First-principles data

Mg3GaAlN4 in Cc, Co substituting for Al, 1 in 4 | SevenNet-0 (machine-learned potential) | substitutional energy: 3.81 eV
MgCdHgTe3 in Cm, #8, Cu(Hg), 1/6 substitution | PET-OMAD-S (machine-learned potential) | substitutional energy: 0.46 eV
Mg3BN3 in P4/mmm, #123, Be(Mg) (4-fold site), 1/12 substitution | r2SCAN meta-GGA | substitutional energy: 0.90 eV
SbSI in C2/m, #12, As(S), 1/12 substitution | r²SCAN+D3(BJ)-ATM | substitutional energy: 1.69 eV
Sb4Te3 in R-3m, #166, Zr(Sb) (6-fold site), 1/16 substitution | DFT (PBEsol) (remark: doubtful: it relaxed to a cell whose proportions differ from the given one's by over 8%) | substitutional energy: -1.28 eV
CdInAlSe4 in I-4, #82, P(Se), 1/20 substitution | r²SCAN+D3(BJ) (remark: doubtful: it includes the strain energy of another functional's geometry) | substitutional energy: 2.07 eV
K4HClBr2 in P2/m, #10, O(Cl), 1/4 substitution | r²SCAN+D4 | substitutional energy: 2.98 eV
YTa2N4 in Cmcm, As substituting for N (next to 3 Ta and 2 Y), 1 in 24 | r2SCAN meta-GGA | substitutional energy: 5.03 eV